Computed values

Compound, System, Theory, Remark, Result
baddeleyite-type hafnium oxide, "Sr-H pair (Sr_Hf–H_i), total magnetization (μB): 1 for q = 0, 0 for q = -1", DD-r2SCAN, one charge is never the lowest (negative U); such values missed their lab check, "vertical PL energy, conduction band electron captured by the defect at q = 0 3.50 eV"
silicon, "C-Cu pair (C_Si–Cu_i), M_tot = 1 μ_B at q = 0, M_tot = 0 μ_B at q = -1, metastable state at q = 0", DD-r2SCAN, one charge is never the lowest (negative U); the pair isn't bound at some charges; such values missed their lab check, "vertical PL energy, conduction band electron captured by the defect at q = 0 0.05 eV; vertical defect-to-conduction-band transition energy, initial charge -1 0.77 eV; vertical PL energy, valence band hole captured by the defect at q = -1 0.38 eV; vertical absorption energy for exciting a valence band electron to the defect at charge 0 1.10 eV"
4H-silicon carbide, "B-vacancy pair (B_Si–V_Si), at two h-type Si lattice sites, spin moment 1 μB in the 0 charge state and 0 μB in the -1 charge state", HSE06, the same atoms are lower as another defect; may be a broken-symmetry spin state; the spin is unsure; such energies were too low in their lab check, "vertical PL energy, conduction band electron captured by the defect at q = 0 1.46 eV; vertical defect-to-conduction-band transition energy, initial charge -1 2.56 eV; vertical PL energy, valence band hole captured by the defect at q = -1 0.58 eV; vertical absorption energy for exciting a valence band electron to the defect at charge 0 1.68 eV"